DFT results

Within HSE06-D3(BJ)//r²SCAN+rVV10, the reaction Zr* + 4 F* + 3 Hhfac(g) → Zr vacancy + ZrF(hfac)3(g) + 3 HF(g) at a top Zr atom (originally bonded to already come out onto the surface, 6.4 Å from its site, and has 6 F) on fluorinated (-111) facet of m-ZrO2 carrying 18.0 F per square nanometre (after surface restructuring, in a cell of 1.33 nm²) (remark: r2SCAN+rVV10 missed its lab check on which materials etch; the surface has many rebuilt forms, and lower ones may exist; the surface is metastable, as it has a lower form) is found to have an overall reaction energy per atom removed of 2.08 eV.